First-principles data

* rhombohedral CdB2GeO6 (space group R-3): GW (G0W0@r²SCAN) calculated widest gap in the density of states around EF 6.059 eV, calculated energy gap between occupied and unoccupied states 6.059 eV
* Cd5S3Se2 (space group Cm): HSE06 hybrid DFT calculated widest gap in the density of states around EF 1.709 eV, calculated energy gap between occupied and unoccupied states 1.709 eV
* Fr2MnCl4 (space group I4/mmm), S substituting for Cl (next to 1 Mn), 1 in 16: B1WC calculated widest gap in the density of states around EF 2.176 eV, calculated energy gap between occupied and unoccupied states 1.459 eV, total magnetization of the cell 1 μB, max. atomic spin moment ms 4.509 μB
* monoclinic SnIn2Mg3O8 (space group Cm): HSE06 hybrid DFT calculated widest gap in the density of states around EF 3.020 eV, calculated energy gap between occupied and unoccupied states 3.020 eV